First-principles data

At the r2SCAN level, Ru1 Y3 in Pnma, orthorhombic shows a volume of 27 Å³/atom.